Within AM05, rhombohedral AgBa₂Cu [R3m] is found to have a density of states within about 0.2 eV of the Fermi level of 0.517 states/eV per atom and a mean Fermi velocity of 4.405 10⁵ m/s.